Computed values

[rVV10] Hf6TaC7 (R-3m): DOS within ~0.4 eV of EF = 0.189 states/eV per atom
[DFT (PBEsol)] Au2CuSn3 (C2/m), -3.6% biaxial strain in the (100) plane: DOS within ~0.4 eV of EF = 0.359 states/eV per atom, strain energy per atom = 26.83 meV atom⁻¹, mean in-plane stress (negative in compression) = -5.816 GPa
[DFT (PBEsol)] NaF2, sheet: DOS within ~0.4 eV of EF = 0.207 states/eV per atom
[DFT (r2SCAN)] Sn4SSe7 (P3m1) (remark: doubtful): DOS within ~0.4 eV of EF = 0.346 states/eV per atom
[DFT (PBE)] Ti3V2Si3 (P6_3/mcm): DOS within ~0.4 eV of EF = 0.701 states/eV per atom
[WC] HgSe (P3_121), on the lattice of HgS: DOS within ~0.4 eV of EF = 0.378 states/eV per atom
[DFT (r2SCAN)] Co2Pd3Si10 (I4/mmm), -0.8% biaxial strain in the (001) plane: DOS within ~0.4 eV of EF = 0.253 states/eV per atom, strain energy per atom = 0.761 meV atom⁻¹, mean in-plane stress (negative in compression) = -0.818 GPa
[WC] CoZn3 (P4_2/mnm): DOS within ~0.4 eV of EF = 0.383 states/eV per atom, highest spin magnetic moment among all atomic sites = 0.001 Bohr magnetons
[DFT (r2SCAN)] VMo2IrO8 (Imm2), at 10 GPa: DOS within ~0.4 eV of EF = 0.322 states/eV per atom
[DFT (PBEsol)] MoSi2C3 (P3m1), +1.5% biaxial strain in the (0001) plane: DOS within ~0.4 eV of EF = 0.344 states/eV per atom, strain energy per atom = 7.267 meV atom⁻¹, mean in-plane stress (negative in compression) = 6.943 GPa
[DFT (PBEsol)] CuGe2Zn3O6 (P4mm), at 3 GPa (remark: doubtful): DOS within ~0.4 eV of EF = 0.157 states/eV per atom
[WC] Mo6Co7 (R-3m), +1.6% biaxial strain in the (0001) plane, other dimensions held: DOS within ~0.4 eV of EF = 1.202 states/eV per atom, DOS spin polarization near EF = -6.20 %, highest spin magnetic moment among all atomic sites = 1.127 Bohr magnetons